Calculated properties

With PET-OMat-S (machine-learned potential), we obtain for the (100) surface of CaMnBi2 (space group P4/nmm) (4.5 Å film) (remark: not the ground state) a surface energy of 0.42 J/m2.
With PBEsol, we obtain for monoclinic Cd3SSeTe (space group Cm) a hole mass (harmonic mean over directions) of 0.144 m_e, a shear modulus (Hill average) of 15.40 GPa and a Young's modulus (Hill average) of 41.96 GPa.
With BLYP, we obtain for the (110) surface plane of chalcopyrite BeSnP2 (slab thickness = 7.6 Å) an ionization potential of 5.04 eV.
Calculations on In on the Si site in tetragonal SiC (space group I-4m2) (-1.2% biaxial strain in the (001) plane, 1/16 doping) with HSE06 (remark: doubtful) yield a net spin moment of the cell of 0.000 μB and a largest spin moment on one atom of 0.000 μB.
With WC, we obtain for a neutral C vacancy (site 1 of 3) in orthorhombic ordered Si1.5Ge0.5C (space group Pmm2) (relative to the pure elements, supercell of 24 atoms) (remark: doubtful: it includes the strain energy of another functional's geometry) a formation energy of 2.02 eV.
Calculations on a two-dimensional structure of Ge4H (fluorine replacing the outermost hydrogen) with BLYP yield an electron affinity of 6.67 eV.
Calculations on vacancy-ordered double perovskite Cs2TeI6 with MACE-MPA-0 (machine-learned potential) yield a volume of 49.6 Å³/atom.
Calculations on the (001) surface plane of reidite (ZrSiO4) (space group I41/a) (slab thickness = 5.2 Å) with LDA yield an electron affinity of 3.58 eV.